Simulation summary

## Rh(acac)3* + O* → Rh(acac)2* + CH3C(O)2CHC(CH3)O* on Rh(211), acac: acetylacetonate
RPBE//rev-vdW-DF2 results
remark: only an estimate, as no saddle converged
activation energy Ea (reference: reactants adsorbed separately): 3.79 eV

## amorphous In-Ga-Zn oxide (In:Ga:Zn = 5:1:3), O atom (bonded to 3 In and 1 Zn; 2.77 Å from the defect) at an O vacancy holding one H (charge -1; as H on metal; the missing O was bonded to 3 In and 1 Zn; nearest metals In at 1.6 Å, In at 2.0 Å, Zn at 2.1 Å, In at 2.7 Å and In at 3.4 Å)
DFT-r2SCAN results
remark: such values missed their lab check; a learned potential made the glass; it may ionize in a larger cell; metals trap two of the electrons, and in HSE06 such forms are almost never as stable as charge +1; the sign means little, as η is near 1
¹⁷O NMR quadrupolar coupling parameter C_Q: 2.61 MHz
quadrupolar asymmetry: 0.97

## reaction Ir(EtCp)(cod)* + O* → Ir(cyclo[C(CHCH3)CHCHCHCH])(cod)* + OH* on Ir(211), cod: 1,5-cyclooctadiene
optB88-vdW//rev-vdW-DF2 results
remark: this method puts whole depositions too far uphill; an adsorbate's ring lies on the surface, and has nearly left its metal
reaction energy E_rxn, non-interacting separate adsorbates: -0.85 eV

## [Fe(C6H19N4)(OH)(H2O)2]3+ (solvent: water), distorted octahedral, sextet, ligand bound by 3 amine N, protonated at amine N; ligand, in any protonation state: triethylenetetramine
B3LYP-D4/C-PCM with no outer waters results
shortest bond length from Fe to the ligand's amine N: 2.170 Å
longest Fe–N(amine) distance of the ligand: 2.213 Å
Fe–OH bond length: 1.870 Å
min. Fe–water bond length: 2.121 Å
maximum Fe–O(water) bond length: 2.128 Å

## *CH3CH2OH → *CH2CH2OH + *H on N(CH3)2*-precovered Mo(110), 4.5 N(CH3)2* nm⁻², slab area 1.12 × 10⁻¹⁴ cm² per cell
RPBE//rev-vdW-DF2 results
remark: the layer rearranges into a higher form than its reference, and a lower one may exist; the reactant is unbound in this method, so this means little
activation barrier relative to the adsorbed reactant: 1.21 eV

## amorphous-phase TiSi2O6, one He atom
r2SCAN+rVV10 results
remark: not checked against measurements; a learned potential made the glass
activation energy for permeation, from the gas phase to the top of the easiest path through the glass (median of 5 cells): 0.25 eV
activation energy for permeation with ZPE correction (peak of the most favourable route through the glass, measured from the free gas, median across 5 cells): 0.30 eV

## clean monoclinic HfO2(001) slab, C atom (bonded to 2 O, and to O and Hf of the surface) of intact adsorbed CO2, θ = 0.95 nm⁻²
r2SCAN ΔSCF on r2SCAN+rVV10 geometries results
remark: its lab check passed, but had no case like this; the surface is metastable, as it has a lower form; less sure, as electrons probably drifted into a level that the hole pulls down
EB(C 1s) (adsorbate-free surface E_vac = 0, calibrated to one experimental line): 295.85 eV

## cubic diamond (carbon), Pd_C, charge 0, spin 1, about C3v symmetry, nucleus: C with 3 C at 1.50 to 1.51 Å and 1 Pd at 1.85 Å, 1.85 Å from the atom with the most spin
DFT-HSE06 results
isotropic ¹³C hyperfine coupling constant: -6.41 MHz
¹³C anisotropic hyperfine parameter b (A∥ = a + 2b): -1.99 MHz
Voronoi atomic spin population ρ: -0.022 electrons
Ns↑ − Ns↓ in the atom's PAW sphere: -0.003 electrons
site-projected net spin of p character (PAW sphere): -0.024 electrons

## cubic SrTiO3 (Pm-3m) containing 1.0×10²¹ cm⁻³ substitutional Zr on Ti sites (6.25% site fraction), periodically repeated neutral dopants, lattice constants fixed at the undoped r2SCAN values, no SOC
TASK on r2SCAN geometries results
remark: not checked against measurements; forms that distort the whole host were lower
number of free carriers per dopant atom in the host bands: 0.00

## the reaction cyclo[CH2CH2CH2CH2CH]* → cyclo[CH2CH2CH2CHCH]* + H* on Al-terminated Ni2Al3(10-11)
r2SCAN+rVV10//rev-vdW-DF2 results
remark: the same calculation in rev-vdW-DF2 missed its lab check
activation barrier relative to the adsorbed reactant: 1.16 eV

## rutile tin dioxide (P4_2/mnm), Pd_Sn, spin magnetic moments of 0 and 1 μB in charge states 0 and -1, respectively
HISS results
remark: such values missed their lab check
relaxation energy in charge state 0, from the equilibrium geometry of charge state -1: 1.20 eV
Huang–Rhys factor for lattice relaxation after the charge-state change -1 → 0, evaluated in charge state 0: 20
effective phonon energy ħΩ in charge state 0, along the 0/-1 configuration coordinate: 57 meV
relaxation energy in charge state -1, from the equilibrium geometry of charge state 0: 1.23 eV
Huang–Rhys factor for lattice relaxation after the charge-state change 0 → -1, evaluated in charge state -1: 22
effective phonon energy ħΩ in charge state -1, along the 0/-1 configuration coordinate: 50 meV

## sapphire (alumina), (Zn_Al–C_O) defect complex, charge -1, spin 1, about C1 symmetry, nucleus: Al with 5 O at 1.86 to 1.97 Å and 1 C at 2.07 Å, 2.07 Å from the atom with the most spin
DFT-HSE06 results
remark: the isotropic part lacks core polarization
isotropic hyperfine parameter a for ²⁷Al: 37.8 MHz
axial part b of the aluminum-27 hyperfine interaction (A∥ = A_iso + 2b): 6.04 MHz

## the gas-phase reaction Si(NMe2)3(O2CH) → Si(NMe2)3 + O2CH
a collision-limit estimate on CCSD(T)//PBE0-D3(BJ) results
remark: not checked against measurements; a large T1 diagnostic; the program warned about an electronic state
maximum possible log10 k∞ at 200 °C, k∞ in s⁻¹: -39.2
maximum possible log10 k∞ at 300 °C, k∞ in s⁻¹: -28.8
maximum possible log10 k∞ at 400 °C, k∞ in s⁻¹: -21.6

## O monovacancy near the interface of HfO2-capped, Ga-terminated GaAs(001), 2.3 Å into the amorphous HfO2 from interface 2, the lower cation-terminated (001) face of GaAs against HfO2, at a site bonded to 3 Hf
DFT-HSE06 results
remark: one site in one model; one charge is only metastable; the defect moves or rebonds away from this site; a charge may be bound only by the small cell; this method missed its lab check
(+1/0) charge transition level above the VBM of GaAs: 2.25 eV
EC − Et (+1/0, GaAs): -1.00 eV
(+1/0) charge transition level above the a-HfO2 VBM: 4.43 eV
thermodynamic transition level (+1/0), energy below the conduction band minimum of amorphous HfO2: 1.12 eV

## WSi2 (I4/mmm), Hf on Si's site
PBEsol on r2SCAN geometries results
remark: not checked against measurements; may not be converged with the cell's size
Hf impurity formation energy, referenced to bulk Hf and bulk Si: 2.17 eV

## amorphous In-Zn oxide (In:Zn = 2:1), O atom (bonded to 3 In and 1 Zn; 3.70 Å from the defect) at an O vacancy (charge +2; the missing O was bonded to 3 In and 1 Zn; nearest metals Zn at 2.0 Å, In at 2.4 Å, In at 2.5 Å, In at 2.6 Å and In at 3.3 Å)
HSE06 on r2SCAN geometries results
remark: such values missed their lab check; a learned potential made the glass
¹⁷O NMR quadrupolar coupling parameter C_Q: 2.64 MHz

## amorphous ZrO2 on amorphous SiO2, Si atom (bonded to 3 O at 1.66 to 1.70 Å and 1 Zr at 2.88 Å; 1.4 Å from the defect's centre; 0.9 Å into the amorphous SiO2 from the interface) at an O vacancy (charge 0; 0.3 Å into the amorphous ZrO2 from the interface) in a stack
DFT-HSE06 results
remark: one small model of the interface
q_IAO(Si) in the ground state: 1.02 e

## the aqueous cleavage of the Si-O bond of Si(OSiH3)F2-OSiH3 (a cluster model of SiO2) by HF2⁻, 1 further explicit water, etchant at 1 mol/L, associative path
r2SCAN-D4/SMD//B3LYP-D4 results
remark: this method missed its lab check; with so few waters the separated reactants lie too high, so the etchant seems too reactive
ΔG of the reactant complex vs. separated reactants (25 °C): 15.0 kJ mol⁻¹
first transition-state free energy referenced to the reactants at infinite separation (silicon–fluorine bond formation, 25 °C): 17.2 kJ mol⁻¹
G_rel of the 1st intermediate (adduct, T = 25 °C, referenced to separated reactants): -2.6 kJ mol⁻¹
Gibbs free energy of TS2 (Si–O bond formation) relative to the separated reactants at 25 °C: 21.6 kJ mol⁻¹
Gibbs energy ΔG of the 2nd intermediate (addition complex) relative to the infinitely separated reactants at 25 °C: 21.9 kJ mol⁻¹
TS3 free energy relative to infinitely separated reactants (Si–O scission with 2 H transfers, T = 25 °C): 29.1 kJ mol⁻¹

## P vacancy near the Al2O3/In-terminated InP(001) interface, 2.0 Å into the InP from interface 1, the upper cation-terminated (001) face of InP against Al2O3, at a site bonded to 4 In, Fermi level at the VBM of InP, against black P
HISS results
remark: one site in one model; includes a wider rearrangement of the stack; a charge may be bound only by the small cell; not checked against measurements
formation energy of the 0 charge state: 2.15 eV

## the reaction Al(C2H5)2(EtCp)* → Al(C2H5)(EtCp)* + C2H5* on Al/Ru-terminated RuAl(110)
optB88-vdW//rev-vdW-DF2 results
remark: the same calculation in rev-vdW-DF2 missed its lab check
ETS relative to the gas-phase reactant: -2.99 eV

## ordered Hf0.5Zr0.5O2 (Pc), S_O, O site, 2 Hf + 1 Zr neighbours at a mean 2.11 Å, net moment 0 μB at charge +2 and 1 μB at charge +1, metastable form at charge +1
DFT-r2SCAN results
remark: one charge is never the lowest (negative U); the carrier changes its orbital on the way; one vibration describes it poorly; the host also self-traps holes; such barriers missed their lab check, and real ones can be far lower
hole capture barrier Eb (classical, CCD, initial charge state q = +1): 0.14 eV
activation barrier for capture of a hole at charge +1, Marcus model: 0.09 eV

## bare Cu(111), Si atom (bonded to 3 H and N, and to 2 Cu of the surface) of intact adsorbed SiH3(NMe2), coverage 1.14 per nm²
RPBE ΔSCF on r2SCAN+rVV10 geometries results
remark: its lab check passed, but had no case like this
Si 2p3/2 BE (vs. EF, one-point calibration to experiment): 100.59 eV

## silicon, (F_i–Te_Si) defect complex, charge 0, spin 1/2, about C3v symmetry, nucleus: Te with 4 Si at 2.61 to 2.90 Å, part of the defect, 2.61 Å from the atom with the most spin
r2SCAN on HSE06 geometries results
remark: the cell is far too small for this state; sensitive to the k-mesh; the isotropic part lacks core polarization; in a test radical the isotropic part was over 25% off the all-electron value
¹²⁵Te isotropic hyperfine coupling constant A_iso: -1574 MHz
anisotropic ¹²⁵Te hyperfine constant b (A∥ = a + 2b): -42.1 MHz

## alpha-quartz silica, Ag_Si, charge +1, spin 1, about C1 symmetry, nucleus: O with 1 Si at 1.70 Å and 1 Ag at 2.23 Å, with the most spin
DFT-HSE06 results
remark: a lower, rearranged state exists; may be spin-contaminated
¹⁷O hyperfine coupling (Axx + Ayy + Azz)/3: -29.2 MHz
axial component of the ¹⁷O hyperfine tensor, (A∥ − A_iso)/2: -65.9 MHz
¹⁷O NQCC: -14.2 MHz
η_EFG: 0.59
Voronoi atomic spin population ρ: 0.924 electrons
Ns↑ − Ns↓ in the atom's PAW sphere: 0.014 electrons

## Cu3Al (Pmmn), C at a vacancy of Cu near Cu on Al's site, with lattice parameters ordered a < b
DFT-PBEsol results
remark: not checked against measurements
formation energy relative to that of interstitial C next to a vacancy of Al: -0.29 eV

## amorphous In-Ga-Zn oxide (In:Ga:Zn = 2:3:1), O atom (bonded to 2 Ga and 1 Zn; to 3 Ga and 1 Zn without the defect; 3.29 Å from the defect) at interstitial H (charge -1; as H on metal; nearest metals Zn at 1.6 Å, Ga at 1.7 Å, Ga at 3.2 Å, Ga at 3.5 Å and Zn at 3.6 Å)
DFT-r2SCAN results
remark: such values missed their lab check; a learned potential made the glass; usually not the lowest form at this charge; the sign means little, as η is near 1
¹⁷O NMR quadrupolar coupling parameter C_Q: 3.74 MHz
quadrupolar asymmetry: 0.94

## amorphous In-Zn mixed oxide with a molar In-to-Zn ratio of 1:2, Zn atom (bonded to 4 O; 3.23 Å from the defect) at interstitial H (charge -1; as a hydroxyl; nearest metals Zn at 2.5 Å, Zn at 2.5 Å, In at 2.7 Å, In at 2.9 Å and Zn at 3.0 Å)
LAK on r2SCAN geometries results
remark: such values missed their lab check; a learned potential made the glass; it may ionize in a larger cell; metals trap two of the electrons, and in HSE06 such forms are almost never as stable as charge +1; includes a lasting rearrangement of the glass
C_Q(⁶⁷Zn): -31.0 MHz

## cubic Sc2O3 (Ia-3), interstitial Pd, with the pure elements as reservoirs
DFT-HSE06 results
remark: a lower state may be missing; a hybrid suits this metal reservoir poorly; not checked against measurements
E_form at the VBM (q = 0): 4.52 eV

## amorphous InGaZnO_x (In/Ga/Zn molar ratio 3/1/1), O atom (neighbours In at 2.08 Å (which has 5 O), In at 2.20 Å (6 O), In at 2.22 Å (5 O), In at 2.34 Å (5 O); 2.47 Å from the defect) at an O vacancy (charge +2; the missing O was bonded to 3 In and 1 Zn; nearest metals In at 2.2 Å, In at 2.4 Å, Zn at 2.7 Å, In at 2.7 Å and Zn at 2.9 Å)
DFT-r2SCAN results
remark: not checked against measurements; a learned potential made the glass; without the cell's charged background, about 0.2 eV higher per unit of positive charge; with the core hole its sign may differ
O 1s XPS binding energy shift (initial-state approximation) referenced to the mean of all O sites in the defect-free film: 0.79 eV
O 1s binding energy shift in the initial-state approximation, relative to the same atom without the defect: 0.49 eV

## amorphous InGaZnO4 surface model (OH coverage = 6.9 nm⁻²), band of the antisymmetric Si-Cl stretch of Cl bonded to Si (2 modes per cell) at the reacting site after the step O-Si(SiCl3)Cl2* + H2O → O-Si(SiCl3)Cl(OH)* + HCl (earlier: Si2Cl6 binds at O-H and loses Cl as HCl; SiCl3 = trichlorosilyl), computational cell 1.2 nm² in area
r2SCAN+rVV10 results
remark: such values missed their lab check in r2SCAN+rVV10; one small patch, and a learned potential made the glass; the product may have lower forms
mean harmonic wavenumber weighted by IR intensity: 577 cm⁻¹
vibrational wavenumber in the harmonic approximation with hydrogen exchanged for deuterium: 578 cm⁻¹

## t-phase Hf0.5Zr0.5O2 (space group P42/nmc), epitaxially strained to the (101) plane of the polar phase at +3% biaxial strain, in its own lowest-energy orientation, single Hf16Zr16O64 SQS
r2SCAN+rVV10 results
remark: this method missed its lab check; the tetragonal cell is distorted, and is tetragonal only on average
energy relative to the polar o-phase (Pca2_1) film: 11.9 meV per formula unit

## amorphous Ga-Zn mixed oxide with a molar Ga-to-Zn ratio of 5:1, O atom (bonded to 3 Ga; 3.12 Å from the defect) at interstitial H (charge +1; as a hydroxyl; nearest metals Ga at 2.3 Å, Ga at 2.4 Å, Ga at 2.5 Å, Ga at 2.6 Å and Ga at 3.4 Å)
LAK on r2SCAN geometries results
remark: such values missed their lab check; a learned potential made the glass; includes a lasting rearrangement of the glass
¹⁷O NMR quadrupolar coupling parameter C_Q: 4.84 MHz